NbRhAs2 (Pnma) by r2SCAN → reflectance (450 nm) 47 %, reflectance (550 nm) 48 %, reflectance (633 nm) 47 %, reflectance (650 nm) 47 %
Cr3GeC2 (P6_3/mmc, hexagonal) by r2SCAN → states at the Fermi level per eV per atom of its element (Cr 3d) 0.95, states at the Fermi level per eV per atom of its element (Ge 4s) 0.036, states at the Fermi level per eV per atom of its element (Ge 4p) 0.38, states at the Fermi level per eV per atom of its element (C 2p) 0.25